Calculated properties

[LAK on r2SCAN geometries] a-InGaZnO4 model prepared by cooling at 3 K/ps, O atom (bonded to 1 In, 1 Ga and 2 Zn at 1.86 to 2.17 Å) (the lower in coupling of 2 such), defect-free, quenched sample 1 (remark: such values missed their lab check; a learned potential made the glass): ¹⁷O quadrupole coupling C_Q (eQV_zz/h) = 2.26 MHz